DFT results

Within CCSD(T)//ωB97X-D3(BJ), the gas-phase dissociative electron attachment e⁻ + GeHBr2 → GeHBr + Br⁻ (remark: not checked against measurements) is found to have a 0 K thermochemical limit for the reaction of -1.31 eV. the gas-phase reaction cyclo[C(CH3)CH2CH2CH2CH] → cyclo[C(CH3)CH2CH2CHCH] + H was studied in a collision-limit estimate on PBE0-D3(BJ) with Lindemann falloff (remark: not checked against measurements), where its upper-limit log10 k (k in s⁻¹) at 300 °C with 100 Pa of N2 as bath gas equals -13.3. loss of one F atom from adsorbed SiF2 to the surface, forming SiF* and F*, on Si-terminated NbSi2(10-12) was studied in RPBE//rev-vdW-DF2 (remark: not checked against measurements), where its ΔE_rxn (species adsorbed separately) equals -0.17 eV. Within ωB97M-V//ωB97X-D3(BJ), the gas-phase dissociation n-C4F9⁻ → n-C3F7⁻ + CF2 (parent molecule: nonafluorobutyl radical) (remark: not checked against measurements) is found to have a ΔE of dissociation at 0 K of 2.26 eV.